Mg<sub>2</sub>Cd<sub>4</sub>ZnSe<sub>7</sub> in R3m, #160, neutral missing Cd atom (site 3 of 4), simulation box of 42 atoms by r2SCAN+D4 (remark: doubtful: the moment doesn't fit the electron count, so bands are partly filled on this k-mesh) => total spin magnetic moment of the cell 1.75 Bohr magnetons, maximum site-projected spin moment 0.408 Bohr magnetons
Ba<sub>2</sub>CaAl<sub>2</sub>P<sub>4</sub> in C2/m, #12 by TASK => CBM effective mass 0.36 m₀
Y<sub>2</sub>TaNbO<sub>8</sub> in P1, #1, N substitutional on O (site 3 of 8), on 1 of 24 sublattice sites by HSE06 hybrid DFT (remark: doubtful) => computed maximum gap around the Fermi energy 2.368 eV
CuCoNiS4 in Imma, neutral missing sulfur atom (next to 2 Co, 1 Cu and 1 Ni), supercell size: 28 atoms, reference: pure elements by r2SCAN meta-GGA => defect formation energy 1.94 eV
PtCo<sub>3</sub> in Fmmm, #69 by MACE-MPA-0 (machine-learned potential) => volume 12.3 Å³/atom
PbSnTe<sub>2</sub>, (11-20) surface slab, parent-cubic {110} orientation, thickness of about 9 Å, with replacement of the outermost tellurium by selenium by rev-vdW-DF2 => computed electronic band gap 0.67 eV
Sc<sub>4</sub>GeS<sub>3</sub>(100) surface in I4/mmm, #139, 5.2 Å thick film by SevenNet-0 (machine-learned potential) => surface energy 0.49 J m⁻²
Pb<sub>5</sub>Sn<sub>2</sub>Se<sub>7</sub> in Immm, #71, neutral missing Se atom (site 4 of 4), 28-atom supercell, elemental reference states by DFT-LDA (remark: doubtful: it includes the strain energy of another functional's geometry) => defect formation energy 2.48 eV
beta-InSe, Ir substitutional on In, on 1 of 16 sublattice sites by MS0 (remark: doubtful) => total spin magnetic moment of the cell 0.222 Bohr magnetons, maximum site-projected spin moment 0.128 Bohr magnetons
CaMgTi<sub>4</sub>O<sub>8</sub> in Amm2, #38 by DFT (PBEsol) => volume 10.1 Å³/atom
Ca<sub>5</sub>VO<sub>6</sub> in C2/m, #12 by r2SCAN meta-GGA (remark: not the ground state) => computed maximum gap around the Fermi energy 1.327 eV, computed electronic gap between occupied and empty levels 1.327 eV
WAlO<sub>4</sub> in C2/m, #12, Au substitutional on W, on 1 of 6 sublattice sites by BEEF-vdW (remark: doubtful: it includes the strain energy of another functional's geometry) => substitution energy E<sub>sub</sub> 6.92 eV
Sr<sub>3</sub>In<sub>2</sub>P<sub>4</sub>(001) surface in Pnnm, #58, 6.4 Å thick film by r2SCAN+D4 => surface energy 1.00 J m⁻²
CsRbAuP in Amm2, #38 by r2SCAN meta-GGA => unit-cell edge length a 6.572 angstrom, unit-cell parameter b 10.66 angstrom, unit cell dimension c 7.626 angstrom
La2Ni3CuAs4 in P-4m2, Pt substituting for Cu, 1 in 4 by r2SCAN meta-GGA => substitution energy E<sub>sub</sub> -0.48 eV
B2 NiAl by r2SCAN meta-GGA => unit-cell edge length a 2.863 angstrom, density ρ 6.064 g/cc, average nearest-neighbour interatomic distance 2.479 angstrom, average distance between Ni and its 8 nearest neighbours 2.479 angstrom [experimental value: a = 2.887 Å (298 K), density = 5.9 g/cm³ (298 K)]
AlGe<sub>13</sub>C<sub>2</sub> in Cm, #8, dopant pair: middle by GFN1-xTB (tight binding) => mean density of states in a window of roughly ±0.4 eV centred on E<sub>F</sub> 0.180 states/eV per atom
vacancy-ordered double perovskite Rb<sub>2</sub>HfCl<sub>6</sub> in Fm-3m, #225 by HSE06 hybrid DFT => computed minimum direct energy gap 5.557 eV
MgC<sub>2</sub>(110) surface in P4<sub>2</sub>/mnm, #136, 8.3 Å thick film by HSE06 hybrid DFT => surface energy 0.75 J m⁻²
MoSSe in R3m, #160, two-dimensional structure, number of layers: 1 by MS1 => CBM effective mass 0.47 m₀
Sc<sub>5</sub>Se<sub>4</sub>S(010) surface in Immm, #71, 10.7 Å thick film by PET-MAD-S 1.6 (machine-learned potential) => surface energy 0.43 J m⁻²
TaNb<sub>3</sub>P<sub>8</sub> in P1, #1 by r2SCAN meta-GGA => density ρ 6.112 g/cc, average nearest-neighbour interatomic distance 2.456 angstrom, unit-cell edge length a 4.726 angstrom, unit-cell parameter b 6.585 angstrom, unit cell dimension c 6.833 angstrom, average distance between Nb and its 11 nearest neighbours 2.761 angstrom
SrPS<sub>4</sub>(110) surface in P-1, #2, 10.8 Å thick film by PET-MAD-S 1.6 (machine-learned potential) => surface energy 0.06 J m⁻²
MgZn<sub>2</sub>SSe<sub>2</sub>(100) surface in I-4m2, #119, 9.9 Å thick film by HSE03 => computed minimum direct energy gap 2.995 eV